Calculated properties

formula & space group & functional & atomic volume [Å³ per atom] \\
\hline
YCdGe & P6$_3$/mmc & DFT-PBEsol & 21.4 \\